With r2SCAN, we obtain for the (10-10) surface of MgCu3Ga2 (space group P63/mmc) (7.2 Å film) (remark: doubtful) a near-Fermi-level density of states (DOS, window half-width ≈ 0.2 eV) of 0.414 states/eV per atom.
With HISS, we obtain for a (100) thin film of TaCo2Ni (about 9 Å thick, with Ru for the outermost Co) a near-Fermi-level density of states (DOS, window half-width ≈ 0.2 eV) of 0.329 states/eV per atom, a spin polarization near E_F of -6.92 % and a largest local magnetic moment (spin contribution) of 1.852 μB.
Calculations on Ba2GaSe(001) surface (space group Cmcm) (4.5 Å film) with PBEsol yield a near-Fermi-level density of states (DOS, window half-width ≈ 0.2 eV) of 0.517 states/eV per atom.
With mBEEF, we obtain for Sc2NiAl (space group P4/mmm) a near-Fermi-level density of states (DOS, window half-width ≈ 0.2 eV) of 0.557 states/eV per atom and an average Fermi velocity of 3.923 10⁵ m/s.
Calculations on Ag2Cu3In(010) surface (space group Cm) (7.6 Å film) with optB88-vdW (remark: doubtful) yield a near-Fermi-level density of states (DOS, window half-width ≈ 0.2 eV) of 0.379 states/eV per atom.
Calculations on Au2Ag3In2(001) surface (space group C2/m) (13.1 Å film) with r2SCAN (remark: doubtful) yield a near-Fermi-level density of states (DOS, window half-width ≈ 0.2 eV) of 0.368 states/eV per atom.
With BEEF-vdW, we obtain for Y2ScIn2 (space group P4/mbm) a near-Fermi-level density of states (DOS, window half-width ≈ 0.2 eV) of 0.980 states/eV per atom.
With r2SCAN, we obtain for Ag9Cu (space group P4/mmm) a near-Fermi-level density of states (DOS, window half-width ≈ 0.2 eV) of 0.265 states/eV per atom.
Calculations on a (110) thin film of TiFe2Rh (about 8 Å thick, with Os for the outermost Fe) with LDA yield a near-Fermi-level density of states (DOS, window half-width ≈ 0.2 eV) of 1.032 states/eV per atom, a spin polarization near E_F of -9.50 % and a largest local magnetic moment (spin contribution) of 2.484 μB.
With r2SCAN, we obtain for Zr3C2O(010) surface (space group C2/m) (14.7 Å film) a near-Fermi-level density of states (DOS, window half-width ≈ 0.2 eV) of 0.325 states/eV per atom.
With r2SCAN, we obtain for the (100) surface of Sr6InAl (space group I4/mmm) (14.3 Å film) (remark: doubtful) a near-Fermi-level density of states (DOS, window half-width ≈ 0.2 eV) of 0.786 states/eV per atom.
With vdW-DF2, we obtain for a (101) thin film of NbIr (about 9 Å thick, with Mn for the outermost Nb) a near-Fermi-level density of states (DOS, window half-width ≈ 0.2 eV) of 0.866 states/eV per atom, a spin polarization near E_F of -7.42 % and a largest local magnetic moment (spin contribution) of 3.704 μB.
With r2SCAN, we obtain for Y4Au5In (space group P4/mmm) a near-Fermi-level density of states (DOS, window half-width ≈ 0.2 eV) of 0.553 states/eV per atom.
Calculations on MgLaYAl (space group F-43m) with r2SCAN yield a near-Fermi-level density of states (DOS, window half-width ≈ 0.2 eV) of 0.594 states/eV per atom and an average Fermi velocity of 3.256 10⁵ m/s.
With r²SCAN+SOC, we obtain for La3As2S(100) surface (space group Immm) (8.5 Å film) a near-Fermi-level density of states (DOS, window half-width ≈ 0.2 eV) of 0.500 states/eV per atom.
Calculations on AuCu2Zn(110) surface (space group Pmm2) (4.3 Å film) with HSE06 (remark: doubtful) yield a near-Fermi-level density of states (DOS, window half-width ≈ 0.2 eV) of 0.252 states/eV per atom.
Calculations on a (0001) thin film of Pt2Cu (about 13 Å thick, with Au for the outermost Pt) with HSE12s yield a near-Fermi-level density of states (DOS, window half-width ≈ 0.2 eV) of 0.299 states/eV per atom.
Calculations on a (100) thin film of BaPtAuBi2 (about 10 Å thick (on the ordered crystal's own axes), with Sb for the outermost Bi) with HSE06 yield a near-Fermi-level density of states (DOS, window half-width ≈ 0.2 eV) of 0.319 states/eV per atom.
With PBEsol, we obtain for the (10-10) surface of Mg3Y3Rh2Zn (space group P-62m) (19.2 Å film) a near-Fermi-level density of states (DOS, window half-width ≈ 0.2 eV) of 0.687 states/eV per atom.
With r2SCAN, we obtain for HfAuIn (space group P-6m2) a near-Fermi-level density of states (DOS, window half-width ≈ 0.2 eV) of 0.495 states/eV per atom and an average Fermi velocity of 5.274 10⁵ m/s.
Calculations on Pd3CuGa2(110) surface (space group P4/mmm) (8.8 Å film) with PBEsol yield a near-Fermi-level density of states (DOS, window half-width ≈ 0.2 eV) of 0.389 states/eV per atom.
Calculations on the (11-20) surface of PtNi2Si4 (space group R-3m) (3.7 Å film) with SCAN+rVV10 (remark: doubtful) yield a near-Fermi-level density of states (DOS, window half-width ≈ 0.2 eV) of 0.636 states/eV per atom.
Calculations on YSc2Cu(110) surface (space group Cmcm) (8.5 Å film) with PBEsol yield a near-Fermi-level density of states (DOS, window half-width ≈ 0.2 eV) of 1.425 states/eV per atom.
With HSE03, we obtain for Nb2V2C3(001) surface (space group C2/m) (5.0 Å film) a near-Fermi-level density of states (DOS, window half-width ≈ 0.2 eV) of 0.353 states/eV per atom.